{"compound": "Rb3LuBr4Cl2", "space_group": "P-1", "method": "r2SCAN", "electron band mass [m₀]": 0.41}
{"compound": "Zn3Cd3Se2Te4", "space_group": "Cm, #8", "method": "PBEsol", "remark": "doubtful: the gap is so narrow that the bands may be inverted", "electron band mass [m₀]": 0.06}
{"compound": "Y2S2Te", "space_group": "P-3m1, #164", "method": "r²SCAN-L", "electron band mass [m₀]": 0.65}
{"compound": "Cs4ZnAs2", "space_group": "R-3m", "method": "LDA", "electron band mass [m₀]": 0.26}
{"compound": "GeSbO2I", "space_group": "I4mm, #107", "method": "mTASK", "remark": "doubtful", "electron band mass [m₀]": 0.33}
{"compound": "Hf2N2S", "space_group": "P6_3/mmc, #194", "method": "PBEsol", "electron band mass [m₀]": 0.44}
{"compound": "KLiTa2O6", "space_group": "Pmm2", "method": "HSE06", "electron band mass [m₀]": 0.47}
{"compound": "ordered Cs0.5Rb0.5NaCdO2", "space_group": "Cm, #8", "method": "LDA", "electron band mass [m₀]": 0.28}
{"compound": "SnAgNaMgS4", "space_group": "I-4, #82", "method": "PBEsol", "electron band mass [m₀]": 0.21}
{"compound": "ZnCd2S2Te", "space_group": "I-4m2, #119", "method": "r2SCAN", "electron band mass [m₀]": 0.13}
{"compound": "SrPbF6", "space_group": "R-3", "method": "WC", "electron band mass [m₀]": 0.67}
{"compound": "Sr4AsBiO", "space_group": "I4mm, #107", "method": "MGGAC", "electron band mass [m₀]": 0.29}
{"compound": "Mg4S2SeTe", "space_group": "R3m", "method": "r2SCAN", "electron band mass [m₀]": 0.25}
{"compound": "YBaBS4", "space_group": "C2/m, #12", "method": "WC", "electron band mass [m₀]": 0.62}
{"compound": "Cs2Rb2OAt2", "space_group": "I4/mmm", "method": "r²SCAN+D3(BJ)", "electron band mass [m₀]": 0.31}
{"compound": "KRbMg3GeP4", "space_group": "P2", "method": "EV93", "electron band mass [m₀]": 0.50}
{"compound": "Sn2HfGeO8", "space_group": "Imm2, #44", "method": "PBEsol", "electron band mass [m₀]": 0.26}
{"compound": "CaZn2Al2Se6", "space_group": "P1", "method": "MS1", "electron band mass [m₀]": 0.26}
{"compound": "IrNaAgKH6", "space_group": "F-43m, #216", "method": "WC", "electron band mass [m₀]": 0.52}
{"compound": "Ge2As2S5", "space_group": "P-3m1, #164", "method": "rVV10", "electron band mass [m₀]": 0.29}
{"compound": "GaAg2LaS4", "space_group": "I-4, #82", "method": "PBEsol", "electron band mass [m₀]": 0.33}
{"compound": "ScNa2O6Cl", "space_group": "R-3, #148", "method": "PBEsol", "remark": "doubtful: two programs disagree under PBEsol", "electron band mass [m₀]": 0.93}
{"compound": "PbBaFr2F6", "space_group": "R3, #146", "method": "r2SCAN", "electron band mass [m₀]": 0.80}
{"compound": "OsCs2O2F4", "space_group": "C2/m, #12", "method": "LDA", "electron band mass [m₀]": 3.28}
{"compound": "ScSbSe3", "space_group": "P21/m", "method": "WC", "electron band mass [m₀]": 0.59}
{"compound": "HfRb2ClBr5", "space_group": "I4mm, #107", "method": "r2SCAN", "remark": "doubtful", "electron band mass [m₀]": 1.42}
{"compound": "Lu2NbVO8", "space_group": "I-4", "method": "r2SCAN", "electron band mass [m₀]": 3.06}
{"compound": "CrGeF6", "space_group": "R-3, #148", "method": "r2SCAN", "electron band mass [m₀]": 2.10}
{"compound": "Cu2AgPTe4", "space_group": "I-42m, #121", "method": "HSE06", "electron band mass [m₀]": 0.29}
{"compound": "YLaLi2Se4", "space_group": "P2/m, #10", "method": "PBEsol", "remark": "doubtful", "electron band mass [m₀]": 0.44}
{"compound": "Mg2PbH6", "space_group": "P4/mmm, #123", "method": "HSE06", "electron band mass [m₀]": 0.39}
{"compound": "Sn4Si3Ge3", "space_group": "Cm", "method": "AK13", "remark": "doubtful", "electron band mass [m₀]": 0.05}